DFT results

[r2SCAN+rVV10] α-cristobalite SiO2(101) with 4.9 NH2 per nm², reaction N-H* + AlMe3 → N-AlMe2* + CH4 (first ligand exchange), 1.63 nm² cell (remark: the surface is metastable, as it has a lower form): energy of the slab's highest occupied state with respect to vacuum prior to reaction = -5.93 eV, position of the initial slab's lowest empty electronic state relative to E_vac = -0.50 eV, Δμz per cell at the TS relative to the surface before reaction (z along the outward normal) = -0.34 e Å
[r2SCAN+rVV10] Cl/Si(100)-(2×1) with Cl-Si-Si-Cl dimers, etch step Cl2(g) → Cl (on a further Si) + Cl (on a further Si), with the surface's Si-Si parted (the first reaction of Cl2 near the C-Si back bond of (*Si)2CCl2; once the site has reacted with 1 Cl2; C in place of the reacting Si atom), 1.18 nm² slab model (remark: includes the strain of a crowded layer; its k-points omit Γ, so the gap may be too wide): energy of the highest occupied state of the initial slab, referenced to vacuum = -6.20 eV, lowest unoccupied orbital energy of the initial slab on the absolute vacuum scale = -4.69 eV